Zr2HfN3 (space group P-3m1), on the lattice of Zr2TiN3
functional: DFT (r2SCAN)
ρ_0λ along c: 7.688 10⁻¹⁶ Ω m²

φ-AgIn2
functional: DFT (PBEsol)
ρ_0λ along c: 10.12 10⁻¹⁶ Ω m²

WRuN (space group P4/nmm)
functional: DFT (PBEsol)
ρ_0λ along c: 16.53 10⁻¹⁶ Ω m²

ε-HfH2 (space group I4/mmm), +1.6% biaxial strain in the (001) plane
functional: DFT (PBEsol)
ρ_0λ along c: 18.63 10⁻¹⁶ Ω m²
energy difference ΔE with respect to the unstrained lattice: 2.618 meV/atom
mean in-plane stress (negative in compression): 3.138 GPa

rutile RuO2, +2% biaxial strain in the (001) plane
functional: DFT (PBEsol)
ρ_0λ along c: 11.10 10⁻¹⁶ Ω m²
energy difference ΔE with respect to the unstrained lattice: 10.48 meV/atom
mean in-plane stress (negative in compression): 7.611 GPa

rutile IrO2, +2.4% biaxial strain in the (001) plane, other dimensions held
functional: DFT (PBEsol)
ρ_0λ along c: 16.00 10⁻¹⁶ Ω m²
energy difference ΔE with respect to the unstrained lattice: 21.83 meV/atom
mean in-plane stress (negative in compression): 13.03 GPa

LaRhGe3 (space group I4mm)
functional: DFT (PBEsol)
ρ_0λ along c: 18.59 10⁻¹⁶ Ω m²

hexagonal WC (space group P-6m2)
functional: DFT (LDA)
ρ_0λ along c: 26.96 10⁻¹⁶ Ω m²

AlB2-type ZrB2
functional: RPBE
ρ_0λ along c: 23.98 10⁻¹⁶ Ω m²

L10 NiCu (space group P4/mmm)
functional: AM05
ρ_0λ along c: 8.859 10⁻¹⁶ Ω m²

LaAl2As2 (space group P-3m1)
functional: DFT (r2SCAN)
ρ_0λ along c: 17.59 10⁻¹⁶ Ω m²

Na2Li (space group I4/mcm)
functional: DFT (PBEsol)
ρ_0λ along c: 12.77 10⁻¹⁶ Ω m²

TiAgGa2 (space group P3m1)
functional: DFT (PBEsol)
ρ_0λ along c: 17.76 10⁻¹⁶ Ω m²

TiCoCu2 (space group P4mm)
functional: DFT (r2SCAN)
ρ_0λ along c: 52.07 10⁻¹⁶ Ω m²

D022 NbAl3 (space group I4/mmm)
functional: DFT (PBEsol)
ρ_0λ along c: 61.07 10⁻¹⁶ Ω m²

W2N (space group I4_1/amd)
functional: DFT (PBEsol)
ρ_0λ along c: 9.488 10⁻¹⁶ Ω m²

epsilon-TaN (space group P-62m), at 3 GPa
functional: DFT (PBEsol)
ρ_0λ along c: 36.47 10⁻¹⁶ Ω m²

TiZr2N3 (space group I4/mmm)
functional: DFT (PBEsol)
ρ_0λ along c: 10.31 10⁻¹⁶ Ω m²

CaAl2Ga2 (space group P-3m1)
functional: DFT (PBEsol)
ρ_0λ along c: 21.71 10⁻¹⁶ Ω m²

AgCuSn3 (space group P3m1)
functional: DFT (PBEsol)
ρ_0λ along c: 7.956 10⁻¹⁶ Ω m²

alpha-Ta2C (space group P-3m1), at 6 GPa
functional: DFT (r2SCAN)
ρ_0λ along c: 19.38 10⁻¹⁶ Ω m²

HfZr2C3 (space group I4/mmm)
functional: DFT (r2SCAN)
ρ_0λ along c: 31.68 10⁻¹⁶ Ω m²

RhO2 (space group P4_2/mnm), at 6 GPa
functional: DFT (PBEsol)
ρ_0λ along c: 11.87 10⁻¹⁶ Ω m²

cubic ReO3 (space group Pm-3m), -1% biaxial strain in the (111) plane
functional: DFT (PBEsol)
ρ_0λ along c: 12.72 10⁻¹⁶ Ω m²
energy difference ΔE with respect to the unstrained lattice: 2.503 meV/atom
mean in-plane stress (negative in compression): -3.113 GPa

rock-salt ScAs, +2.4% biaxial strain in the (001) plane, other dimensions held
functional: DFT (r2SCAN)
ρ_0λ along c: 57.30 10⁻¹⁶ Ω m²
energy difference ΔE with respect to the unstrained lattice: 16.29 meV/atom
mean in-plane stress (negative in compression): 4.945 GPa

Nb2HfCN2 (space group I4/mmm)
functional: DFT (r2SCAN)
ρ_0λ along c: 13.88 10⁻¹⁶ Ω m²

α-Mg
functional: DFT (PBEsol)
ρ_0λ along c: 9.203 10⁻¹⁶ Ω m²

Li3Al2 (space group R-3m), on the lattice of Li3In2
functional: DFT (PBEsol)
ρ_0λ along c: 20.84 10⁻¹⁶ Ω m²

TiTa2Ru3 (space group P4/mmm)
functional: DFT (r2SCAN)
ρ_0λ along c: 6.060 10⁻¹⁶ Ω m²

L12 TiPd3 (space group Pm-3m), +1.6% uniaxial strain along [001]
functional: DFT (r2SCAN)
ρ_0λ along c: 31.29 10⁻¹⁶ Ω m²
energy difference ΔE with respect to the unstrained lattice: 2.013 meV/atom
axial stress under uniaxial loading (tensile positive): 2.812 GPa

NaZnSb (space group P4/nmm), +2% biaxial strain in the (001) plane
functional: DFT (PBEsol)
ρ_0λ along c: 298.7 10⁻¹⁶ Ω m²
energy difference ΔE with respect to the unstrained lattice: 4.232 meV/atom
mean in-plane stress (negative in compression): 1.297 GPa

L12 YIn3, -4.5% biaxial strain in the (001) plane
functional: DFT (PBEsol)
ρ_0λ along c: 13.33 10⁻¹⁶ Ω m²
energy difference ΔE with respect to the unstrained lattice: 41.60 meV/atom
mean in-plane stress (negative in compression): -6.233 GPa